DFT results

1. La2Cu (I4/mcm): HSE06 formation energy -0.06 eV per atom
2. Sc4AsS4 (I4/m): TM formation energy -1.86 eV per atom
3. Heusler TiRu2Al (Fm-3m): r²SCAN+SOC formation energy -0.84 eV per atom
4. Be2Au (Fd-3m): PET-OMat-S (machine-learned potential) formation energy -0.14 eV per atom